beta-Ga2O3 in C2/m, Li on Ga's site next to N on O's site, charge +1, spin 1, on the Ga site with 4 O at a mean 1.84 Å and the O site with 3 Ga at a mean 1.91 Å, about C1 symmetry, nucleus: Li with 3 O at 1.76 to 1.92 Å and 1 N at 2.36 Å, part of the defect, 2.36 Å from the atom with the most spin
functional: HSE06
⁷Li principal hyperfine coupling constant of smallest magnitude: -0.18 MHz
⁷Li A-tensor eigenvalue with the second-largest absolute value: -1.05 MHz
largest-magnitude principal component of the ⁷Li HFC tensor: 5.44 MHz

MgO, nearest-neighbor N_O–Li_Mg pair, charge +1, spin 1/2, about C1 symmetry, nucleus: Li with 1 N at 1.90 Å and 5 O at 1.92 to 2.30 Å, part of the defect, 1.9 Å from the atom with the most spin
functional: HSE06
remark: this charge is never the stable one
⁷Li principal hyperfine coupling constant of smallest magnitude: 2.87 MHz
⁷Li A-tensor eigenvalue with the second-largest absolute value: -4.84 MHz
largest-magnitude principal component of the ⁷Li HFC tensor: -5.12 MHz